Relaxed structures from a DFT study of Cu on In's site in InAl3As4 (P-43m)

They can include metastable forms and reference structures, such as a clean host or a free molecule. Learned potentials proposed many of the starting structures, and made any amorphous part.

A periodic cell (Al18As24CuIn5, charge -2), relaxed in r2SCAN:
48
Lattice="-5.7807 -5.7807 5.7807 -5.7807 5.7807 5.7807 -5.7807 0 -11.5614" pbc="T T T"
Al -8.61 -0.05 -8.727
As -7.299 1.517 -7.297
In -5.793 0.006 -5.797
Al -8.729 2.936 -5.839
Al -8.734 -2.945 -5.748
As -10.183 -4.392 -4.401
As -12.933 4.4 -4.404
As -7.298 -1.511 -4.283
As -10.064 1.515 -4.282
Al -11.532 -2.946 -2.955
Al -5.78 -2.875 -2.882
Al -8.678 0.009 -2.899
Al -11.617 2.935 -2.944
Al -2.826 0.05 -2.835
As -7.294 -4.28 -1.512
As -10.065 -1.514 -1.523
As -4.252 -1.503 -1.502
As -13.085 1.516 -1.521
As -7.278 1.505 -1.5
As -10.06 4.279 -1.523
Al -8.671 -2.879 -0.001
In -11.584 0.002 -0.025
In -5.753 0.002 0.016
Al -8.67 2.911 -0.002
As -10.048 -4.281 1.509
As -13.086 -1.499 1.494
As -7.273 -1.51 1.516
As -10.063 1.505 1.495
As -4.254 1.516 1.517
As -7.278 4.281 1.515
Al -14.513 0.05 2.829
Al -11.563 -2.875 2.876
Al -5.807 -2.946 2.947
Al -8.663 0.008 2.894
Al -5.724 2.935 2.937
As -10.04 -1.515 4.276
As -4.259 -1.509 4.26
As -7.277 1.515 4.277
As -7.156 -4.392 4.396
As -4.404 4.397 4.397
Al -8.605 -2.946 5.743
Cu -5.777 -5.775 5.775
In -11.545 0.006 5.787
In -5.778 -0.02 5.776
Al -8.61 2.937 5.834
As -7.298 -1.506 7.294
As -10.041 1.516 7.29
Al -8.729 -0.048 8.72

A periodic cell (Al18As24CuIn5), relaxed in r2SCAN:
48
Lattice="-5.7807 -5.7807 5.7807 -5.7807 5.7807 5.7807 -5.7807 0 -11.5614" pbc="T T T"
As -7.361 1.536 -7.262
Al -8.732 -3.007 -5.805
In -5.849 -0.018 -5.791
Al -8.72 3.004 -5.78
As -10.138 -4.515 -4.348
As -7.353 -1.566 -4.305
As -10.077 1.546 -4.305
Al -11.58 -3.008 -2.947
Al -8.701 -0.005 -2.928
Al -2.928 -0.014 -2.926
Al -5.781 2.875 -2.892
Al -11.557 2.996 -2.949
As -10.065 -1.566 -1.569
As -13.04 1.533 -1.577
As -7.274 -4.293 -1.497
As -4.32 -1.491 -1.529
As -7.303 1.475 -1.512
As -10.059 4.287 -1.488
In -11.549 -0.013 -0.059
Al -8.683 -2.91 -0.009
In -5.809 -0.014 0.039
Al -8.68 2.871 -0.008
As -1.463 -1.269 1.444
As -10.092 -4.294 1.48
As -7.297 -1.563 1.549
As -13.04 -1.487 1.509
As -10.059 1.476 1.499
As -7.301 4.293 1.47
As -4.325 1.533 1.558
Al -5.788 -3.009 2.928
Al -14.435 -0.016 2.909
Al -8.663 -0.005 2.911
Al -2.951 0.009 2.927
Al -11.585 2.874 2.875
Al -5.805 2.997 2.929
As -7.235 -4.513 4.337
As -10.01 -1.567 4.285
As -4.312 -1.559 4.284
As -7.285 1.548 4.288
Al -8.633 -3.006 5.783
In -11.51 -0.014 5.768
In -5.79 0.002 5.77
Al -8.639 3.005 5.763
Cu -5.788 5.748 5.767
As -10.001 1.536 7.249
As -7.271 -1.555 7.255
Al -8.63 0.001 8.618
As -10.115 -1.277 10.103

A periodic cell (Al18As24CuIn5, atomic moments summing to 1.2 μB), relaxed in r2SCAN:
48
Lattice="-5.7807 -5.7807 5.7807 -5.7807 5.7807 5.7807 -5.7807 0 -11.5614" pbc="T T T"
As -7.304 1.518 -7.273
Al -8.698 -2.931 -5.814
In -5.789 -0.004 -5.775
Al -8.69 2.948 -5.797
As -10.155 -4.401 -4.412
As -7.318 -1.529 -4.296
As -10.053 1.532 -4.293
Al -11.56 2.968 -2.957
Al -11.582 -2.952 -2.947
Al -5.791 -2.893 -2.904
Al -14.446 0 -2.894
Al -8.679 0.003 -2.906
Al -2.868 -0.013 -2.848
As -10.057 -1.546 -1.55
As -13.047 1.541 -1.56
As -7.304 -4.285 -1.532
As -4.299 -1.506 -1.502
As -7.283 1.493 -1.496
As -10.053 4.287 -1.509
As -15.883 -1.34 -1.414
In -11.557 0.003 -0.053
Al -8.67 -2.898 -0.002
In -5.78 -0.001 0.042
Al -8.668 2.894 -0.001
As -1.454 -1.331 1.41
As -10.038 -4.285 1.526
As -13.04 -1.5 1.493
As -7.28 -1.545 1.545
As -10.055 1.494 1.493
As -7.282 4.293 1.504
As -4.296 1.54 1.552
Al -14.473 -0.015 2.842
Al -5.761 -2.954 2.944
Al -11.552 -2.892 2.896
Al -8.66 0.003 2.901
Al -2.894 0.006 2.889
Al -5.776 2.968 2.949
As -10.023 -1.529 4.285
As -4.277 -1.502 4.272
As -7.285 1.533 4.287
As -7.196 -4.399 4.416
Al -8.645 -2.927 5.807
In -11.546 0 5.765
In -5.778 0.012 5.776
Al -8.646 2.95 5.79
Cu -5.776 5.702 5.77
As -7.28 -1.498 7.282
As -10.034 1.519 7.272

A periodic cell (Al18As24CuIn5, charge +2), relaxed in r2SCAN:
48
Lattice="-5.7807 -5.7807 5.7807 -5.7807 5.7807 5.7807 -5.7807 0 -11.5614" pbc="T T T"
Al -8.725 0.021 -8.614
As -7.339 1.547 -7.253
Al -8.708 -2.965 -5.833
In -5.82 -0.012 -5.771
Al -8.693 2.988 -5.761
As -10.154 -4.457 -4.387
As -7.343 -1.551 -4.309
As -10.063 1.558 -4.299
Al -11.6 -2.975 -2.939
Al -2.904 -0.053 -2.901
Al -8.684 -0.013 -2.921
Al -5.768 2.876 -2.883
Al -11.532 2.988 -2.941
As -10.058 -1.556 -1.567
As -13.044 1.548 -1.587
As -7.298 -4.281 -1.528
As -4.325 -1.489 -1.522
As -15.869 -1.264 -1.457
As -7.288 1.487 -1.512
As -10.053 4.296 -1.484
In -11.545 0.001 -0.073
Al -8.67 -2.904 -0.007
Al -8.669 2.869 -0.009
In -5.792 -0.002 0.051
As -1.481 -1.259 1.447
As -10.047 -4.28 1.512
As -13.016 -1.482 1.5
As -10.048 1.488 1.498
As -7.286 4.303 1.467
As -7.279 -1.554 1.554
As -4.306 1.55 1.573
Al -5.748 -2.977 2.926
Al -14.439 -0.056 2.885
Al -8.657 -0.013 2.906
Al -11.576 2.874 2.865
Al -5.816 2.988 2.923
As -9.998 -1.554 4.289
As -4.304 -1.523 4.287
As -7.284 1.561 4.287
As -7.199 -4.459 4.384
In -11.515 -0.01 5.749
Al -8.638 -2.965 5.822
In -5.781 0.022 5.77
Al -8.65 2.99 5.753
Cu -5.785 5.639 5.767
As -10.008 1.543 7.247
As -7.259 -1.518 7.259
Al -8.619 0.013 8.602

A periodic cell (Al18As24CuIn5, charge +2, atomic moments summing to 1.2 μB), relaxed in r2SCAN:
48
Lattice="-5.7807 -5.7807 5.7807 -5.7807 5.7807 5.7807 -5.7807 0 -11.5614" pbc="T T T"
As -7.331 1.541 -7.256
Al -8.685 -2.941 -5.831
In -5.817 -0.011 -5.776
Al -8.686 2.971 -5.742
As -10.119 -4.455 -4.368
As -13.057 -1.514 -4.278
As -7.33 -1.547 -4.295
As -10.049 1.532 -4.289
Al -11.594 -2.958 -2.927
Al -14.418 0.037 -2.917
Al -8.673 -0.014 -2.906
Al -2.924 -0.034 -2.907
Al -5.766 2.871 -2.88
Al -11.498 2.983 -2.942
As -10.041 -1.564 -1.558
As -13.024 1.557 -1.573
As -7.28 -4.284 -1.513
As -4.323 -1.487 -1.513
As -7.291 1.49 -1.504
As -10.043 4.304 -1.484
As -15.899 -1.312 -1.413
In -11.53 -0.008 -0.064
Al -8.67 -2.919 -0.003
Al -8.667 2.88 -0.005
In -5.805 -0.009 0.054
As -1.448 -1.313 1.416
As -10.063 -4.286 1.505
As -7.291 -1.564 1.55
As -13.012 -1.481 1.505
As -10.041 1.494 1.502
As -7.295 4.311 1.477
As -4.32 1.557 1.57
Al -5.751 -2.962 2.921
Al -14.416 -0.036 2.899
Al -8.662 -0.019 2.899
Al -2.92 0.042 2.912
Al -11.575 2.87 2.871
Al -5.842 2.986 2.933
As -10.009 -1.551 4.284
As -4.283 -1.521 4.27
As -7.289 1.53 4.283
As -7.235 -4.455 4.373
Al -8.649 2.968 5.734
Cu -5.78 -5.754 5.777
Al -8.655 -2.94 5.827
In -11.516 -0.01 5.76
In -5.777 0.015 5.776
As -10.011 1.538 7.256

A periodic cell (Al18As24CuIn5, charge +4), relaxed in r2SCAN:
48
Lattice="-5.7807 -5.7807 5.7807 -5.7807 5.7807 5.7807 -5.7807 0 -11.5614" pbc="T T T"
As -7.331 1.537 -7.277
Al -8.67 -2.908 -5.841
In -5.816 -0.013 -5.787
Al -8.668 2.937 -5.729
As -10.086 -4.46 -4.414
As -13.057 -1.498 -4.271
As -7.32 -1.53 -4.3
As -10.041 1.522 -4.277
Al -11.481 2.994 -2.962
Al -11.605 -2.961 -2.942
Al -2.943 -0.05 -2.906
Al -14.412 0.042 -2.898
Al -8.667 -0.042 -2.893
Al -5.758 2.857 -2.875
As -10.035 -1.584 -1.56
As -13.013 1.589 -1.576
As -7.287 -4.288 -1.526
As -4.339 -1.495 -1.514
As -7.306 1.503 -1.506
As -10.045 4.318 -1.496
As -15.887 -1.326 -1.371
In -11.539 -0.023 -0.087
Al -8.673 -2.948 -0.006
Al -8.671 2.896 -0.012
In -5.803 -0.023 0.064
As -1.473 -1.337 1.368
As -10.063 -4.288 1.51
As -7.297 -1.585 1.54
As -12.997 -1.487 1.498
As -10.025 1.509 1.503
As -7.302 4.326 1.477
As -4.333 1.589 1.569
Al -5.748 -2.968 2.926
Al -14.401 -0.058 2.891
Al -8.669 -0.052 2.875
Al -2.928 0.042 2.884
Al -11.593 2.856 2.859
Al -5.869 3.001 2.942
As -10.018 -1.541 4.279
As -4.283 -1.512 4.255
As -7.304 1.52 4.26
As -7.267 -4.458 4.409
Al -8.672 2.93 5.715
Cu -5.785 -5.737 5.774
Al -8.67 -2.905 5.837
In -11.519 -0.015 5.76
In -5.776 0.01 5.767
As -10.019 1.53 7.268

A periodic cell (Al18As24CuIn5, charge -1, atomic moments summing to 0.6 μB), relaxed in r2SCAN:
48
Lattice="-5.7807 -5.7807 5.7807 -5.7807 5.7807 5.7807 -5.7807 0 -11.5614" pbc="T T T"
As -7.325 1.532 -7.275
Al -8.728 -2.974 -5.772
In -5.817 -0.002 -5.79
Al -8.718 2.976 -5.808
As -10.15 -4.449 -4.363
As -7.321 -1.536 -4.292
As -10.064 1.536 -4.291
Al -11.55 -2.972 -2.947
Al -5.787 -2.887 -2.89
Al -8.683 0.007 -2.911
Al -2.875 0.022 -2.882
Al -11.578 2.973 -2.944
As -7.278 -4.28 -1.499
As -10.06 -1.534 -1.544
As -4.282 -1.491 -1.513
As -13.054 1.531 -1.548
As -7.283 1.495 -1.504
As -10.053 4.288 -1.5
Al -8.672 -2.886 -0.002
In -11.559 0.002 -0.04
In -5.777 -0.002 0.031
Al -8.668 2.896 -0.002
As -1.418 -1.32 1.418
As -10.065 -4.282 1.495
As -13.057 -1.487 1.503
As -7.279 -1.533 1.539
As -10.055 1.498 1.5
As -4.288 1.529 1.54
As -7.282 4.292 1.494
Al -5.791 -2.975 2.942
Al -11.556 -2.885 2.884
Al -14.464 0.022 2.877
Al -8.658 0.008 2.906
Al -2.889 -0.012 2.888
Al -5.758 2.972 2.936
As -10.018 -1.537 4.284
As -4.28 -1.53 4.277
As -7.274 1.536 4.285
As -7.198 -4.448 4.365
Al -8.615 -2.972 5.767
In -11.52 0.001 5.779
In -5.778 -0.004 5.776
Al -8.619 2.978 5.798
Cu -5.774 5.772 5.773
As -7.277 -1.527 7.276
As -10.013 1.532 7.27
Al -8.67 -0.018 8.668
As -10.139 -1.328 10.136

A periodic cell (Al18As24CuIn5, charge +1, atomic moments summing to 0.6 μB), relaxed in r2SCAN with forces of up to 0.11 eV/Å left:
48
Lattice="-5.7807 -5.7807 5.7807 -5.7807 5.7807 5.7807 -5.7807 0 -11.5614" pbc="T T T"
As -7.347 1.533 -7.256
Al -8.718 -2.977 -5.828
In -5.832 -0.018 -5.777
Al -8.705 2.984 -5.768
As -10.163 -4.478 -4.388
As -7.353 -1.561 -4.306
As -10.072 1.544 -4.304
Al -11.603 -2.986 -2.943
Al -8.697 -0.009 -2.923
Al -2.914 -0.043 -2.898
Al -5.779 2.87 -2.886
Al -11.543 2.986 -2.948
As -10.064 -1.569 -1.57
As -13.045 1.538 -1.583
As -7.301 -4.295 -1.523
As -4.331 -1.5 -1.522
As -15.873 -1.285 -1.462
As -7.3 1.475 -1.509
As -10.061 4.287 -1.49
In -11.551 -0.007 -0.067
Al -8.682 -2.913 -0.008
In -5.806 -0.009 0.046
Al -8.68 2.868 -0.009
As -1.489 -1.278 1.448
As -10.065 -4.296 1.506
As -13.03 -1.492 1.502
As -10.06 1.476 1.495
As -7.299 4.294 1.472
As -7.294 -1.566 1.551
As -4.322 1.538 1.566
Al -5.763 -2.988 2.926
Al -14.45 -0.044 2.881
Al -8.665 -0.009 2.906
Al -2.953 0.019 2.938
Al -11.587 2.869 2.867
Al -5.819 2.987 2.927
As -10.011 -1.562 4.284
As -4.311 -1.537 4.285
As -7.29 1.546 4.287
As -7.213 -4.476 4.378
Al -8.649 -2.975 5.81
In -11.526 -0.015 5.753
In -5.79 0.015 5.77
Al -8.654 2.985 5.753
Cu -5.789 5.653 5.765
As -10.015 1.53 7.246
As -7.271 -1.534 7.256
Al -8.627 0.01 8.607

A periodic cell (Al18As24CuIn5, charge +1, atomic moments summing to 1.7 μB), relaxed in r2SCAN:
48
Lattice="-5.7807 -5.7807 5.7807 -5.7807 5.7807 5.7807 -5.7807 0 -11.5614" pbc="T T T"
As -7.315 1.52 -7.271
Al -8.703 -2.921 -5.822
In -5.802 -0.014 -5.773
Al -8.709 2.919 -5.76
As -10.164 -4.393 -4.394
As -7.324 -1.541 -4.294
As -10.058 1.491 -4.282
Al -11.602 -2.932 -2.929
Al -8.675 -0.022 -2.897
Al -2.885 -0.027 -2.872
Al -11.535 2.924 -2.937
Al -5.785 2.871 -2.89
As -13.063 1.53 -1.551
As -7.31 -4.293 -1.537
As -10.059 -1.555 -1.546
As -4.307 -1.508 -1.511
As -7.294 1.487 -1.502
As -10.065 4.281 -1.507
In -11.562 -0.016 -0.053
Al -8.68 -2.917 -0.009
In -5.797 -0.014 0.03
Cu -0.015 -0.002 -0.006
Al -8.681 2.881 -0.01
As -1.427 -1.401 1.397
As -10.052 -4.292 1.517
As -7.297 -1.552 1.525
As -13.052 -1.505 1.491
As -10.066 1.489 1.485
As -4.302 1.531 1.539
As -7.297 4.285 1.487
Al -5.763 -2.931 2.91
Al -14.477 -0.029 2.853
Al -8.686 -0.024 2.877
Al -2.88 0.019 2.869
Al -11.581 2.872 2.87
Al -5.832 2.926 2.921
As -4.272 -1.504 4.249
As -10.036 -1.547 4.271
As -7.307 1.49 4.267
As -7.203 -4.39 4.377
In -11.555 -0.017 5.749
Al -8.655 2.917 5.745
Al -8.658 -2.921 5.809
In -5.79 -0.004 5.77
As -7.309 -1.497 7.297
As -10.052 1.517 7.256
Al -8.703 0.021 8.676
As -10.164 -1.395 10.155

A periodic cell (Al18As24CuIn5, charge +3, atomic moments summing to 0.6 μB), relaxed in r2SCAN:
48
Lattice="-5.7807 -5.7807 5.7807 -5.7807 5.7807 5.7807 -5.7807 0 -11.5614" pbc="T T T"
As -7.321 1.541 -7.273
Al -8.676 -2.924 -5.841
In -5.806 -0.01 -5.778
Al -8.656 2.96 -5.745
As -10.106 -4.451 -4.409
As -13.044 -1.5 -4.283
As -7.325 -1.532 -4.306
As -10.037 1.545 -4.293
Al -11.488 2.997 -2.958
Al -11.59 -2.966 -2.949
Al -14.401 0.032 -2.919
Al -8.667 -0.02 -2.906
Al -2.926 -0.047 -2.895
Al -5.755 2.876 -2.878
As -10.038 -1.564 -1.565
As -13.017 1.582 -1.585
As -7.287 -4.278 -1.527
As -4.335 -1.488 -1.513
As -7.29 1.505 -1.506
As -10.038 4.317 -1.494
As -15.863 -1.306 -1.402
In -11.529 -0.002 -0.082
Al -8.666 -2.922 -0.005
Al -8.663 2.892 -0.009
In -5.799 -0.006 0.063
As -1.478 -1.306 1.397
As -10.049 -4.279 1.514
As -7.284 -1.564 1.55
As -12.992 -1.477 1.498
As -10.031 1.509 1.501
As -7.293 4.324 1.48
As -4.318 1.58 1.576
Al -5.748 -2.971 2.937
Al -14.408 -0.049 2.881
Al -8.658 -0.025 2.891
Al -2.929 0.034 2.909
Al -11.583 2.873 2.862
Al -5.847 2.998 2.94
As -10.006 -1.534 4.287
As -4.289 -1.509 4.27
As -7.293 1.544 4.282
As -7.243 -4.449 4.406
Al -8.67 2.956 5.735
Al -8.657 -2.921 5.832
In -11.52 -0.007 5.757
In -5.773 0.021 5.773
Cu -5.776 5.748 5.771
As -10.015 1.537 7.267

A periodic cell (Al36As48CuIn11, charge -2), relaxed in r2SCAN:
96
Lattice="5.7807 11.5614 5.7807 5.7807 5.7807 -11.5614 -5.7807 11.5614 -5.7807" pbc="T T T"
As 1.378 18.731 -15.957
Al 2.823 17.387 -14.514
Al 2.905 23.126 -14.433
As 4.266 13.07 -13.071
As 1.497 15.843 -13.082
As 4.253 18.849 -13.085
As 4.272 24.66 -13.067
Cu 5.78 5.787 -11.56
In 5.779 11.555 -11.56
Al 2.877 14.463 -11.571
In -0.002 17.356 -11.583
In 5.78 17.375 -11.558
Al 2.894 20.242 -11.567
As 4.28 10.043 -10.058
As -1.502 15.844 -10.065
As 4.282 15.838 -10.062
As 1.511 18.855 -10.052
As 4.278 21.628 -10.057
As 7.283 24.655 -10.056
As 1.507 13.07 -10.049
As 7.29 13.067 -10.048
As 7.307 18.844 -10.032
Al 5.828 8.614 -8.729
Al 2.896 11.545 -8.677
Al -0.015 14.444 -8.663
Al 5.797 14.466 -8.658
Al 2.892 17.337 -8.67
Al 5.795 20.244 -8.672
Al 2.889 23.126 -8.66
Al 8.655 23.125 -8.684
Al 5.729 26.076 -8.731
Al 8.74 17.387 -8.6
As 4.267 7.294 -7.311
As 1.492 10.062 -7.278
As 7.278 10.05 -7.298
As -1.535 13.074 -7.29
As 4.27 13.075 -7.293
As 1.493 15.843 -7.278
As 7.304 15.844 -7.275
As 4.275 18.855 -7.296
As 1.503 21.617 -7.272
As 7.3 21.612 -7.273
As 4.273 24.649 -7.298
As 10.181 18.734 -7.16
Al 2.894 8.664 -5.79
In -0.026 11.575 -5.778
In 5.799 11.576 -5.784
Al 2.891 14.455 -5.776
In -0.008 17.357 -5.758
In 5.802 17.355 -5.78
Al 2.9 20.229 -5.766
Al 8.734 20.173 -5.823
In 5.774 23.127 -5.788
Al -2.954 14.393 -5.728
Al 8.735 14.518 -5.726
As 10.181 15.966 -4.398
As 1.506 7.292 -4.269
As -1.526 10.063 -4.281
As 4.28 10.063 -4.283
As 1.505 13.075 -4.266
As 7.305 13.083 -4.272
As -1.521 15.832 -4.28
As 4.287 15.837 -4.276
As 7.313 18.847 -4.271
As 1.505 18.864 -4.254
As 4.272 21.626 -4.263
Al 2.879 5.765 -2.882
Al -0.016 8.683 -2.899
Al 5.781 8.674 -2.885
Al 2.887 11.556 -2.884
Al 5.793 14.45 -2.879
Al -0.011 14.462 -2.883
Al 2.898 17.346 -2.89
Al 8.732 17.285 -2.947
Al 5.787 20.22 -2.903
Al 0.051 20.298 -2.824
Al 2.831 23.066 -2.827
As 1.501 4.262 -1.497
As 4.263 7.293 -1.507
As 1.496 10.058 -1.494
As 4.263 13.075 -1.503
As 1.503 15.846 -1.501
As 7.296 15.845 -1.506
As 4.261 18.868 -1.505
As 1.38 21.746 -1.379
Al 2.899 8.686 0.021
In 5.779 11.575 0.022
Al 8.655 14.439 0.01
Al 2.887 14.463 0.018
In 5.771 17.347 -0.004
In -0.003 17.374 -0.001
Al 2.827 20.295 -0.049
As 4.284 10.064 1.525
As 7.288 13.066 1.536
As 4.286 15.832 1.522
Al 5.735 14.394 2.956

A periodic cell (Al36As48CuIn11, atomic moments summing to 1.2 μB), relaxed in r2SCAN with forces of up to 0.16 eV/Å left:
96
Lattice="5.7807 11.5614 5.7807 5.7807 5.7807 -11.5614 -5.7807 11.5614 -5.7807" pbc="T T T"
Al 0.009 14.509 -14.489
Al 2.892 11.564 -14.447
As 1.509 15.847 -13.058
As 4.259 24.643 -13.078
In -0.015 11.598 -11.557
Al 2.892 14.465 -11.556
In 0.004 17.367 -11.571
In 5.78 17.369 -11.561
Al 2.89 20.242 -11.567
In 5.777 23.16 -11.56
As 4.278 10.053 -10.074
As 7.285 13.085 -10.051
As -1.498 15.854 -10.061
As 4.276 15.857 -10.055
As 4.269 21.643 -10.065
As 1.51 13.083 -10.045
As 1.51 18.866 -10.049
As 7.286 18.871 -10.046
Al 2.93 5.804 -8.724
Al 5.781 8.621 -8.732
Al -0.003 8.689 -8.671
Al 2.895 11.555 -8.679
Al 8.662 11.56 -8.678
Al 0.001 14.473 -8.664
Al 5.781 14.474 -8.668
Al 2.89 17.356 -8.662
Al 5.777 20.259 -8.674
Al 2.89 23.145 -8.674
Al -2.939 11.583 -8.619
Al 8.69 17.393 -8.642
As 4.269 7.304 -7.296
As 7.276 10.035 -7.316
As 1.501 10.071 -7.281
As -1.509 13.089 -7.287
As 4.265 13.085 -7.3
As 1.5 15.861 -7.268
As 7.284 15.866 -7.291
As 4.262 18.883 -7.286
As 1.498 21.645 -7.281
As 7.279 21.629 -7.271
As 4.272 24.671 -7.308
As 10.131 18.738 -7.188
Al 2.889 2.91 -5.779
In 0.004 5.806 -5.787
Al -2.916 8.723 -5.767
Al 2.894 8.687 -5.782
In -0.004 11.586 -5.775
In 5.793 11.582 -5.808
Al -2.94 14.409 -5.772
Al 2.892 14.469 -5.773
Al 8.713 14.523 -5.791
In -0.02 17.37 -5.759
In 5.779 17.371 -5.785
Al 8.703 20.207 -5.818
Al 2.876 20.257 -5.769
As -4.35 12.918 -4.36
As 10.191 15.961 -4.386
As 1.521 7.294 -4.267
As -1.488 10.065 -4.266
As 4.29 10.077 -4.283
As 1.513 13.086 -4.265
As 7.313 13.105 -4.295
As -1.526 15.823 -4.28
As 4.275 15.862 -4.276
As 7.289 18.875 -4.284
As 1.489 18.893 -4.236
As 4.244 21.644 -4.249
Al 2.889 5.774 -2.879
Al 0.014 8.683 -2.886
Al 5.785 8.687 -2.887
Al -2.903 11.57 -2.907
Al 2.899 11.573 -2.888
Al -0.002 14.466 -2.883
Al 5.784 14.469 -2.9
Al 2.886 17.364 -2.88
Al -0.009 20.309 -2.828
As 1.493 4.271 -1.498
As -1.507 7.307 -1.51
As 4.265 7.308 -1.505
As 1.51 10.075 -1.498
As -1.515 13.082 -1.517
As 4.271 13.096 -1.509
As 1.499 15.862 -1.498
As 7.306 15.857 -1.533
As 4.256 18.886 -1.5
As 1.406 21.74 -1.349
Cu -0.018 0.052 -0.024
In -0.002 5.794 -0.002
Al 2.894 8.694 0.014
In 5.773 11.59 0.01
Al 2.885 14.471 0.009
As 4.273 10.086 1.518
As 7.278 13.091 1.519
As 4.291 15.838 1.512
As 1.516 18.859 1.517
Al 5.747 14.417 2.94

A periodic cell (Al36As48CuIn11, charge -1, atomic moments summing to 0.6 μB), relaxed in r2SCAN with forces of up to 0.11 eV/Å left:
96
Lattice="5.7807 11.5614 5.7807 5.7807 5.7807 -11.5614 -5.7807 11.5614 -5.7807" pbc="T T T"
As 1.353 18.718 -15.892
Al 0.016 14.498 -14.491
Al 2.84 17.36 -14.485
As 4.267 13.068 -13.066
As 1.509 15.839 -13.052
As 4.256 18.844 -13.081
In 5.775 11.559 -11.553
Al 2.885 14.446 -11.551
In -0.01 17.343 -11.559
In 5.778 17.36 -11.562
Al 2.89 20.233 -11.564
As 4.275 10.043 -10.055
As 4.283 15.834 -10.056
As 1.506 18.845 -10.051
As 4.282 21.619 -10.064
As 1.497 13.06 -10.043
As -1.513 15.831 -10.046
Al 2.953 5.795 -8.72
Al 5.805 8.643 -8.695
Al 2.894 11.542 -8.674
Al -0.025 14.429 -8.655
Al 5.796 14.457 -8.663
Al 2.886 17.328 -8.669
Al 0.004 20.234 -8.668
Al 5.79 20.233 -8.676
Al 2.901 23.13 -8.68
As 4.276 7.306 -7.28
As 1.499 10.056 -7.279
As 7.279 10.054 -7.285
As -1.549 13.05 -7.279
As 4.271 13.072 -7.293
As 1.49 15.827 -7.282
As 7.302 15.853 -7.293
As 4.272 18.848 -7.297
As 1.508 21.629 -7.292
As 7.288 21.611 -7.276
As 4.28 24.657 -7.31
As 10.147 18.733 -7.165
In 0.009 5.788 -5.791
Al 2.893 8.678 -5.772
In -0.018 11.562 -5.776
In 5.806 11.591 -5.781
Al 2.889 14.449 -5.778
Al 8.746 14.515 -5.797
In -0.026 17.327 -5.773
In 5.792 17.351 -5.784
Al 2.885 20.224 -5.784
Al 8.717 20.194 -5.818
In 5.765 23.129 -5.785
Al -2.978 14.373 -5.748
As 10.206 15.963 -4.384
As 1.508 7.289 -4.263
As -1.526 10.055 -4.278
As 4.291 10.074 -4.276
As 1.504 13.066 -4.273
As 7.333 13.109 -4.29
As -1.542 15.799 -4.285
As 4.28 15.84 -4.284
As 1.497 18.838 -4.281
As 7.298 18.862 -4.281
As 4.247 21.62 -4.265
Al 2.873 5.76 -2.873
Al -0.014 8.678 -2.892
Al 2.893 11.563 -2.886
Al -0.01 14.449 -2.889
Al 5.802 14.464 -2.901
Al -2.89 17.328 -2.889
Al 2.891 17.34 -2.896
Al 5.778 20.228 -2.897
Al 0.041 20.262 -2.868
Al 2.815 23.07 -2.834
As 1.485 4.251 -1.493
As 4.265 7.287 -1.509
As 1.502 10.058 -1.501
As 4.284 13.082 -1.519
As 1.5 15.839 -1.508
As 7.32 15.852 -1.53
As -1.501 18.856 -1.533
As 4.265 18.855 -1.508
As 1.362 21.684 -1.38
Cu 0.025 0.03 -0.031
Al 2.897 8.679 0.011
In 5.776 11.567 0.002
Al 8.665 14.447 0.004
Al 2.893 14.458 0
In -0.001 17.362 -0.005
Al 2.847 20.268 -0.038
As 1.51 7.287 1.509
As 4.283 10.058 1.513
As 1.523 13.066 1.51
As 7.28 13.063 1.521
As 4.295 15.822 1.511
As 1.521 18.852 1.506
Al 2.945 11.599 2.926
Al 5.742 14.394 2.942
Al 2.889 17.33 2.886
